Calculated properties

Stillinger-Weber (force field) gives Cd2Hg4Te3SSe2 [P1] a bulk modulus K of 48 GPa.
PET-OMat-S (machine-learned potential) gives Fe5Ge [P-3m1] a bulk modulus K of 139 GPa.
rVV10 gives Zn2Al2Se5 [No. 164] a bulk modulus K of 41 GPa.
DFT (PBEsol) gives RbAgSeTe2 [C2/c] a bulk modulus K of 28 GPa.
DFT (PBEsol) predicts that InNbF6 [No. 225] has a bulk modulus K of 16 GPa.
SevenNet-0 (machine-learned potential) gives TiTaMo6 [Amm2] a bulk modulus K of 220 GPa.
EAM (force field) predicts that PdCo8 [No. 139] has a bulk modulus K of 174 GPa.
DFT (PBEsol) predicts that WMoN2 [No. 38] has a bulk modulus K of 387 GPa.
DFT (PBEsol) gives Zr2Pt3Al [No. 166] a bulk modulus K of 205 GPa.
DFT (PBEsol) predicts that Cs2RbTlCl4 [No. 139] has a bulk modulus K of 17 GPa.
HSE06 hybrid DFT gives Ba2AgCuSb2 [No. 187] a bulk modulus K of 43 GPa.
MACE-MPA-0 (machine-learned potential) gives MgHgSn2AsP3 [No. 1] a bulk modulus K of 61 GPa.